r2SCAN predicts that BiAg2NaO4 (P4/nmm) has a reflectivity at 450 nm of 22 %, a reflectivity at 550 nm of 18 %, a reflectivity at 633 nm of 20 % and a reflectivity at 650 nm of 20 %.

r2SCAN+rVV10 shifted to the HSE06 gap gives NH4MgBr3 (P63) a n(E ⊥ c) at 589 nm of 1.78 and a nc(589 nm) of 1.75.

r2SCAN predicts that LaCa3B24 (Cmmm) has a C11 of 461 GPa, a C12 of 13.5 GPa, a C13 of 12.5 GPa, a C22 of 296 GPa, a C23 of 178 GPa and a C33 of 297 GPa.

r2SCAN predicts that HfAuGe2 (P4/nmm) has an atomic volume of 17.8 Å3/atom.

r2SCAN predicts that InPtU (P-62m) has a largest spin magnetic moment in an atom-centered sphere of 2.41 μ_B.

r2SCAN shifted to the HSE06 gap predicts that Ca4P6O19 (P-1) has a long-wavelength index of refraction of 1.60, a high-frequency relative permittivity of 2.57, a n(589 nm) of 1.61, an optical anisotropy Δn in the long-wavelength limit of 0.018, a Δn at 589 nm of 0.018 and an Abbe number Vd of 80.

r2SCAN+U predicts that NbCoSrO5 (C2/c) has a distance between the nearest cobalt and oxygen atoms of 1.85 angstrom, a distance between the nearest niobium and oxygen atoms of 1.96 angstrom and a distance between the nearest strontium and oxygen atoms of 2.49 angstrom.

r2SCAN predicts that Ti2Ta4C3As3 (C2/c) has a distance between the nearest titanium and carbon atoms of 2.19 angstrom, a distance between the nearest tantalum and carbon atoms of 2.20 angstrom and a distance between the nearest titanium and arsenic atoms of 2.58 angstrom.

r2SCAN+U gives TcMnO4Br (C2/m) an atomic volume of 19.5 Å3/atom.

r2SCAN predicts that the 119Sn Mössbauer effect in Sn2Sr6Si (P-62m) has an isomer shift at Sn nuclei (CaSnO3 or SnO2 standard) of 1.84 mm/s, a quadrupole splitting ΔEQ of Sn of -0.31 mm/s, a main component Vzz of the EFG tensor at Sn of 3.79 ×10²¹ V/m² and a quadrupole asymmetry parameter for tin of 0.00.

r2SCAN predicts that Pd6La2P3 (P-62m) has an interband imaginary permittivity ε″ at 3 eV of 11 and an interband imaginary permittivity ε″ at 5 eV of 6.6.

r2SCAN gives Ba5Al5Ge (P-6m2) a main component Vzz of the EFG tensor at Ge of 0.90 ×10²¹ V/m², a quadrupole asymmetry parameter for germanium of 0.00, a magnitude of the Ge quadrupole coupling constant of 4.28 MHz and a position of the highest-frequency peak in the germanium NQR spectrum of 0.714 MHz.

r2SCAN predicts that Ca2ZrTiO6 (P21/c) has a VB1–VB2 splitting of 0.00 eV.

r2SCAN predicts that Y3PdAgAuIn3 (P-6) has a ΔEf of -0.78 eV/atom.

r2SCAN+U gives RhCu6F12 (R-3) a ΔEf of -1.64 eV/atom.

r2SCAN gives TaYEu2O6 (P21/c) a main component Vzz of the EFG tensor at Eu of -10.8 ×10²¹ V/m², a quadrupole asymmetry parameter for europium of 0.19, a magnitude of the Eu quadrupole coupling constant of 235 MHz, a position of the highest-frequency peak in the europium NQR spectrum of 70.0 MHz, a main component Vzz of the EFG tensor at Y of 1.78 ×10²¹ V/m² and a quadrupole asymmetry parameter for yttrium of 0.31.